Calculated properties

* Ge2Si4Ti3 in C2: PET-OMAD-S (machine-learned potential) bulk modulus B 131 GPa
* F6MnTi in Fm-3m: PBEsol+DMFT maximum long-time d-shell magnetic moment in the paramagnetic phase 4.893 μB, largest instantaneous d-electron local moment 4.904 μB
* CdHg2S2Se in Cmc21: GAM (remark: doubtful: the gap is so narrow that the bands may be crossed or inverted) calculated E_g (direct) 0.084 eV
* CdIP in Cmcm: r2SCAN+D3(BJ) density of states within about 0.2 eV of the Fermi energy 0.158 states/eV per atom, Hill shear modulus 9.87 GPa, E_Hill 25.93 GPa, polycrystalline Poisson's ratio ν (Hill average) 0.314
* Al4Co3 in I4/mmm, -0.75% isotropic strain within the (001) plane: PBEsol+DMFT maximum long-time d-shell magnetic moment in the paramagnetic phase 0.515 μB, largest instantaneous d-electron local moment 1.414 μB, quasiparticle mass enhancement 1.974
* BGa3InP5 in R3m: BEEF-vdW calculated E_g (direct) 0.241 eV
* Ga3AlBSb5 in R3m: N12 formation energy per atom 0.08 eV/atom
* CrNiW in Imma, +2% (010) biaxial strain, out-of-plane dimension fixed: PET-MAD-S 1.6 (machine-learned potential) strain-induced change in total energy 16.93 meV/atom, mean in-plane normal stress in the tension-positive convention 10.59 GPa